Computed values

PBEsol gives the band of the twist of SiH2 bonded to two Si (mixed with the rock of SiH3 bonded to Si; wag of SiH2 bonded to two Si; one mode per cell) at the reacting site after the step Si2H6(g) → Si2H5* + H* (at the two atoms of one dimer (bare Si and bare Si)) on Si(001)-2×1 with adsorbed H on all spectator sites (2.4 nm² supercell) (remark: not checked against measurements; the product may have lower forms; rough, from few k-points) an IR intensity per cell summed over both in-plane directions of 110 km/mol.

rev-vdW-DF2 gives the band of the antisymmetric C-H stretch of CH2 bonded to two C (mixed with the antisymmetric C-H stretch of CH2 bonded to C and Si; one mode per cell) at the reacting site after the step O-H* + Si(nPr)Cl3 → O-Si(nPr)Cl2* + HCl on a-SiO₂ (4.1 OH/nm²) (1.5 nm² supercell) (remark: not checked against measurements; one small patch, and a learned potential made the glass; the product may have lower forms) an out-of-plane IR intensity per cell of 3.7 km/mol.